[DD-r²SCAN] 3C-SiC (F-43m, No. 216), Fe replacing Si, in its lowest form at each charge (remark: the spin is unsure; not checked against measurements): trap level Et − Ev (+/0) = 0.64 eV, pressure coefficient of the (+1/0) charge transition level with respect to the valence band edge = 19 meV/GPa, pressure coefficient of EC − ε(+1/0) = -21 meV/GPa
[HSE06 hybrid DFT] zinc-blende GaAs, As self-interstitial, in its lowest form at each charge: trap level Et − Ev (0/-) = 0.91 eV, pressure coefficient of the (0/-1) charge transition level with respect to the valence band edge = 8 meV/GPa, pressure coefficient of EC − ε(0/-1) = 109 meV/GPa